DFT results

HSE06 predicts that a Cu dopant on an In site (CuIn) in cubic indium sesquioxide (charge -1, spin 1/2, on the In site with 6 O at a mean 2.19 Å, about C2 symmetry, nucleus: O with 3 In at 2.13 to 2.18 Å and 1 Cu at 2.17 Å, 2.17 Å from the atom with the most spin, mean of 2 alike) has an a_iso(¹⁷O) of -24.8 MHz, an axial component of the ¹⁷O hyperfine tensor, (A∥ − A_iso)/2 of -8.68 MHz, a ¹⁷O quadrupolar coupling constant CQ of 1.30 MHz, a quadrupolar asymmetry parameter ηQ of 0.48, a spin density integrated over the atom's Voronoi cell of 0.047 electrons and an atomic s spin population ρs (PAW sphere) of 0.003 electrons.
HSE06-D3(BJ)//r2SCAN+rVV10 gives the reaction O-H* + HfCl4 → O-HfCl3* + HCl at a full inhibitor layer of acetic acid (bound by AcOH + OH* → C2H3O2* + H2O; 3.4 per nm²) on a-SiO2 (4.1 OH/nm²) (simulation cell cross-section 1.45 nm²) (remark: not checked against measurements; one patch of a glass that a learned potential made; the slab has a lower form) a ΔETS (vs. separated reactants) of -0.08 eV, an activation energy Ea referenced to the adsorbed state of 1.29 eV, a TS energy on the inhibited surface relative to that on the uninhibited surface, each at its best site of 0.65 eV and a ΔE, separated reactants → separated products of -0.29 eV.
LAK gives Rh3W (P63/mmc, #194) (after r2SCAN structural relaxation) an average Fermi velocity of 4.24 ×10⁵ m/s.
optB88-vdW//rev-vdW-DF2 predicts that Ru(PF2)2(PF3)2(ads) → Ru(PF2)2(PF3)(ads) + PF3(ads) on Ru(0001) (remark: the same calculation in rev-vdW-DF2 missed its lab check) has an ETS − EIS, with the adsorbed reactant as initial state of 0.68 eV.
PBEsol predicts that a Mg interstitial defect (Mg_i) in m-hafnium dioxide (at the global minimum of its migration energy profile) (remark: a rival form or path lies close; not checked against measurements) has a relaxation volume for q = +2, EF at the VBM of 6.6 Å^3 and a relaxation volume for q = +2, EF at the CBM of 9.6 Å^3.
PBE0-D3(BJ)/SMD//B3LYP-D4 gives Si–H bond oxidation in SiF3-H by aqueous H2O2 (stepwise oxidation mechanism, 3 additional explicit waters, etchant concentration 1 mol/L) (remark: this method missed its lab check) a relative Gibbs energy of the pre-reactive complex (25 °C, separated reactants as zero) of 35.8 kJ/mol, a ΔGIM relative to the sum of the isolated reactants (adduct intermediate, T = 25 °C) of 24.2 kJ/mol, a Gibbs free energy of TS2 (H–O formation, Si–H and O–O cleavage, H transfer) relative to the separated reactants at 25 °C of 59.1 kJ/mol and a relative free energy of the product complex (PC) at 25 °C, with the sum of the isolated reactants set to zero of -429.9 kJ/mol.
scalar-relativistic LDA predicts that the isolated neutral In–Hg diatomic system (pair energy minus the sum of the isolated-atom energies, lowest state found) (remark: not checked against measurements) has a pair potential V(r) at r = 2.6 Å of -0.508 eV and a pair potential V(r) at r = 2.8 Å of -0.592 eV.
ωB97M-V/SMD//B3LYP-D4 predicts that the wet-etch step in which aqueous F⁻ breaks the Si-Sn bond of the SiGeSn cluster model Si(OH)3-SnH3 (plus 3 explicit H2O, etchant conc. 1 M, proceeding associatively) (remark: this method missed its lab check) has an electronic energy of the reactant complex relative to the isolated reactants of -61.0 kJ/mol, an electronic energy of the first transition state (Si-F bond formation) relative to the separated reactants of -46.0 kJ/mol, an electronic energy of adduct IM1 with respect to the separated reactants of -62.5 kJ/mol, an electronic energy change from the isolated reactants to transition state 2 (Si-Sn bond dissociation) of -59.3 kJ/mol, an INT2 electronic energy relative to infinitely separated reactants (bond broken, new substituent on the central atom) of -106.6 kJ/mol and an E_elec(TS3, H transfer) − ΣE_elec(isolated reactants) of -55.6 kJ/mol.
r²SCAN predicts that Si3Ge (P-4m2) doped with gallium to 2.5×10²⁰ cm⁻³ (2.08% of the germanium sites) (ordered alloy, neutral dopants in a periodic supercell, undoped r2SCAN lattice parameters, without SOC) (remark: the same calculation in HSE06 missed its lab check) has a hole optical mass of 0.322 m0 and a bare plasma energy of 1.04 eV.
scalar-relativistic r2SCAN predicts that the isolated neutral Cu–Pd diatomic system (lowest electronic state found, head-on collision, vs. center-of-mass energy) (remark: not checked against measurements) has a closest-approach distance at 1000 eV of 0.610 Å and a closest-approach distance at 3000 eV of 0.4402 Å.
r2SCAN-D4//ωB97X-D3(BJ) predicts that the product complex of the gas-phase reaction Al(CH3CH(CH3)O)(CH3)2 + SiH3OH → Al(OSiH3)(CH3)2 + CH3CH(CH3)OH (singlet; second reactant: a molecular model of a lone silanol, in its smallest model; surface modeled: silica) (remark: not checked against measurements) has a 298 K enthalpy referenced to the isolated reactants of -121.3 kJ/mol.
PBE0-D3(BJ)//ωB97X-D3(BJ) gives the gas-phase dissociative ionization e⁻ + NEtMe2 → CH3N(CH2)CH2CH3⁺ + H + 2 e⁻ (parent molecule: ethyldimethylamine) a 0 K thermochemical limit for the reaction of 9.21 eV.
r²SCAN gives an added Al atom in a-SiN:H (H content 20 at.%) (q = +3, average of the lowest-energy sites of the cells) (remark: this method missed its lab check; the glass is a bond-switching model; the guest binds to a flaw of the glass in some cells) a shortest Al–X distance (X = any atom) of 1.81 Å.
HSE06 + Boltzmann transport with a constant mean free path gives PbBa (Cmcm, #63) (r2SCAN-relaxed structure, c < a < b) (remark: the same calculation in r2SCAN missed its lab check; a component's sign depends on the scattering that is assumed; so anisotropic that a polycrystal's value can lie far from the mean) an ordinary Hall coefficient R0 at 295 K in a weak field parallel to a (negative for electron-like carriers) of -45.1 ×10⁻¹⁰ m³/C, an ordinary Hall coefficient R0 at 295 K in a weak field parallel to b (negative for electron-like carriers) of 11.2 ×10⁻¹⁰ m³/C, a weak-field ordinary Hall constant at 295 K for a c-axis field (positive if hole-like) of -40.2 ×10⁻¹⁰ m³/C and an ordinary Hall coefficient R0 in the weak-field limit at 295 K, averaged over directions (negative for electron-like carriers) of -24.7 ×10⁻¹⁰ m³/C.
ωB97M-V//r2SCAN+rVV10 with a CCSD(T) cluster correction gives the reaction Si3H8(g) + H* → SiH3* + Si2H6(g) (exchange with a surface group; the molecule's Si atom gives one of its own H atoms to the leaving group, and takes the surface's) at a surface Si atom on Si(001)-(2×1)-H surface with the in-plane lattice strained −3.0% from its unstrained value (periodic surface cell, 2.22 nm²) (remark: not checked against measurements) an E_ads of the unreacted molecule (negative = bound) of -0.53 eV, an energy of reaction between isolated reactants and isolated products of -0.28 eV, a reaction energy from separated reactants to adsorbed products, before desorption of -0.67 eV and an energy cost of desorbing the gaseous product from the surface of 0.39 eV.
ωB97M-V//ωB97X-D3(BJ) gives the gas-phase reaction WF6 + Si(OOH)(OSiH3)3 → W(OOSi(OSiH3)3)F5 + HF (second reactant: a molecular model of a hydroperoxide; surface modeled: silica) (remark: not checked against measurements) an enthalpy change of the reaction at 298 K of 30.7 kJ/mol, a molar Gibbs energy change on reaction at 100 °C and a pressure of 1 bar of 41.8 kJ/mol, a molar Gibbs energy change on reaction at 200 °C and a pressure of 1 bar of 45.9 kJ/mol, a molar Gibbs energy change on reaction at 300 °C and a pressure of 1 bar of 50.0 kJ/mol and a molar Gibbs energy change on reaction at 400 °C and a pressure of 1 bar of 54.2 kJ/mol.